First-principles data

Task: estimate the r2SCAN+rVV10 result for a short-circuited W(110)/wurtzite Al0.67Sc0.33N(0001)/W(110) capacitor (8 cation planes thick, ordered alloy with zigzag chains of the rarer cation, bcc W strained to fit the film, abrupt single-domain model, with 1 N added for each outermost cation at its top interface, polarized away from the top interface, planes counted from the interface that the polarization points away from) (remark: not checked against measurements; an electrode reconstructed).
Answer: density of states at the Fermi level in cation plane 7 0.0089 per eV per cation and density of states at the Fermi level in cation plane 8 0.038 per eV per cation

Q: What does r2SCAN+rVV10 give for an orthorhombic (Pca2_1) ZrO2(001) ferroelectric capacitor with O-terminated RuO2(100) electrodes at zero bias (8 cation planes thick, rutile RuO2 strained to fit the film, abrupt single-domain model, polarization counted from cubic fluorite, polarized from bottom to top, with one O moved from the film's outermost layer into the electrode at the top interface, one per 80 Å², neutral cell, planes counted from the interface that the polarization points away from) (remark: not checked against measurements; an electrode reconstructed; the film's middle turned into the tetragonal phase)?
A: The density of states at the Fermi level in cation plane 7 is 0.0017 per eV per cation and the density of states at the Fermi level in cation plane 8 is 0.033 per eV per cation.

Task: estimate the r2SCAN+rVV10 result for a shorted wurtzite-Al0.67Sc0.33N (0001) capacitor with Mo(110) as the lower and Al(111) as the upper electrode (8 cation planes thick, ordered alloy with zigzag chains of the rarer cation, bcc Mo and fcc Al strained to fit the film, abrupt single-domain model, polarized toward the top interface, planes counted from the interface that the polarization points away from) (remark: not checked against measurements).
Answer: density of states at the Fermi level in cation plane 7 0.0078 per eV per cation and density of states at the Fermi level in cation plane 8 0.063 per eV per cation

Q: What does r2SCAN+rVV10 give for the Pt(111)/Pca2_1-Hf0.5Zr0.5O2(111)/Pt(111) junction in short circuit (8 cation planes thick, ordered alloy, fcc Pt strained to fit the film, abrupt single-domain model, polarization counted from cubic fluorite, planes counted from the interface that the polarization points away from) (remark: not checked against measurements; an electrode reconstructed)?
A: The density of states at the Fermi level in cation plane 7 is 0.0023 per eV per cation and the density of states at the Fermi level in cation plane 8 is 0.038 per eV per cation.

Task: estimate the r2SCAN+rVV10 result for a short-circuited Pd(110)/wurtzite Al0.67Sc0.33N(0001)/Pd(110) capacitor (8 cation planes thick, ordered alloy with zigzag chains of the rarer cation, fcc Pd strained to fit the film, abrupt single-domain model, planes counted from the interface that the polarization points away from) (remark: not checked against measurements; the electrode is strained by up to 5.6%; an electrode reconstructed).
Answer: density of states at the Fermi level in cation plane 7 0.011 per eV per cation and density of states at the Fermi level in cation plane 8 0.023 per eV per cation

Task: estimate the r2SCAN+rVV10 result for an orthorhombic (Pca2_1) ZrO2(001) ferroelectric capacitor with O-terminated IrO2(100) electrodes at zero bias (8 cation planes thick, rutile IrO2 strained to fit the film, single domain, polarization counted from cubic fluorite, polarized from bottom to top, with one O moved from the film's outermost layer into the electrode at the top interface, one per 80 Å², neutral cell, planes counted from the interface that the polarization points away from) (remark: not checked against measurements; an electrode reconstructed; the film didn't stay uniform, so its phase and any polarization are only the starting ones).
Answer: density of states at the Fermi level in cation plane 7 0.0020 per eV per cation and density of states at the Fermi level in cation plane 8 0.036 per eV per cation

Q: What does r2SCAN+rVV10 give for a ferroelectric Pca2_1 Hf0.5Zr0.5O2(001) film sandwiched between Mo(110) electrodes under short-circuit conditions (8 cation planes thick, ordered alloy, bcc Mo strained to fit the film, abrupt single-domain model, polarization counted from cubic fluorite, with Zn in place of all the outermost cations and 1 O removed for each outermost cation at its top interface, polarized away from the top interface, planes counted from the interface that the polarization points away from) (remark: not checked against measurements)?
A: The density of states at the Fermi level in cation plane 7 is 0.0075 per eV per cation and the density of states at the Fermi level in cation plane 8 is 0.16 per eV per cation.